We ran optB88-vdW on Ti on the Zr site (TiZr) in beta-ZrSi in Cmcm, No. 63 (1 in 12) (remark: doubtful: it includes the strain energy of another functional's geometry) and found that its substitution energy is 0.60 eV. We ran DFT-HSE06 on Fe substituting for Nb in Nb4O5 in P42/nmc (1 in 16) (remark: doubtful: the cells may be in different spin or electronic states, so their differences needn't come from the stated change) and found that its substitution energy is 1.86 eV. We ran DFT-HSE06 on Cs substituting for Ba (next to 12 Ba) in Ba3Sr in P-6m2 (1 in 27) and found that its substitution energy is 0.53 eV. We ran DFT-PBEsol on Cd on the Ga site (CdGa) in GaPtMg2O6 in R3, No. 146 (1 in 4) and found that its substitution energy is 3.37 eV. When Al on the Pt site (AlPt) in Cu2PtCo in P4mm, No. 99 (1 in 8) is calculated with DFT-PBEsol, the substitution energy is -1.16 eV. We ran DFT-r2SCAN on Pb on the Bi site (PbBi) in BiRhS in P213, No. 198 (1 in 8) and found that its substitution energy is 0.45 eV. We ran DFT-PBEsol on Ti substituting for Mn in TaMn4Rh in F-43m (1 in 16) and found that its substitution energy is 0.19 eV. We ran r²SCAN+rVV10 on P substituting for O (site 1 of 5) in Ba2TiSnO6 in Pmm2 (1 in 24) and found that its substitution energy is 7.72 eV. When Ge on the Al site (GeAl) in langasite-type Ca3Al3Si2TaO14 (1 in 9) is calculated with DFT-HSE06, the substitution energy is 5.91 eV. We ran DFT-r2SCAN on Nb on the Ta site (NbTa) in Zn2Ta3N in P4132, No. 213 (1 in 12) and found that its substitution energy is -0.14 eV. When Fe on the Co site (FeCo) in CuCo2Si2 in P4/mbm, No. 127 (1 in 12) is calculated with r²SCAN+rVV10, the substitution energy is 0.57 eV. When Au on the Zn site (AuZn) in Zn2NiSr2P3 in P63/mmc, No. 194 (1 in 12) is calculated with PET-OMat-S (machine-learned potential), the substitution energy is 0.89 eV.